According to HSE06 hybrid DFT, monoclinic InGa2AlO6 in C2/c, monoclinic has a formation energy per atom of -2.1 eV/atom.

At the r2SCAN meta-GGA level, trigonal Hf6CO in P-31c, trigonal shows a formation energy per atom of -1.0 eV/atom.